| compound | symmetry | case | method | result | expt. |
|---|---|---|---|---|---|
| CsCl-type CoSi | - | under uniaxial strain of -1% in the [111] direction | OFR2 | density of states within about 0.2 eV of the Fermi energy 0.787 states/eV per atom; average Fermi velocity 2.310 10⁵ m/s; spin polarization ratio near the Fermi energy -67.28 %; maximum spin magnetic moment on a single atom 0.690 Bohr magnetons; strain energy Es 0.946 meV atom⁻¹; longitudinal stress in uniaxial tension (+) or compression (−) -2.541 GPa | - |
| Sc3TiSn2N2 | P3m1 | +0.8% biaxial strain in the (0001) plane | r2SCAN+D3(BJ)-ATM | density of states within about 0.2 eV of the Fermi energy 0.390 states/eV per atom; strain energy Es 1.870 meV atom⁻¹; mean biaxial stress (tension positive) 2.240 GPa | - |
| Rh3CuAl4 | P4/mmm | - | HSE | density of states within about 0.2 eV of the Fermi energy 0.171 states/eV per atom; arithmetic mean of the Voigt and Reuss shear moduli 106.6 GPa; Hill Young's modulus EH 268.6 GPa; stiffness matrix element C11 331.2 GPa; stiffness matrix element C12 117.4 GPa; stiffness matrix element C13 127.4 GPa | - |
| orthorhombic MnPd2 | #63 | constrained to the MnFe2 lattice | HSE | density of states within about 0.2 eV of the Fermi energy 0.237 states/eV per atom; spin polarization ratio near the Fermi energy -31.59 %; maximum spin magnetic moment on a single atom 3.760 Bohr magnetons | unstrained MnPd2 (orthorhombic, Pnma): ordered moment 4 μB (powder, for Mn, sample with 32 at% Mn, neutron diffraction) |
| hexagonal AlAuB4 | #191 | constrained to the MgAuB4 lattice | LDA (VWN) | density of states within about 0.2 eV of the Fermi energy 0.163 states/eV per atom | - |
| cubic LaCoZn3 | #221 | - | WC | density of states within about 0.2 eV of the Fermi energy 0.770 states/eV per atom; maximum spin magnetic moment on a single atom 0.000 Bohr magnetons | - |
| hexagonal TiPtGa | #194 | - | MS-B86bl | density of states within about 0.2 eV of the Fermi energy 0.572 states/eV per atom | - |
| monoclinic IrFe5 | #12 | - | optB88-vdW | density of states within about 0.2 eV of the Fermi energy 1.534 states/eV per atom | - |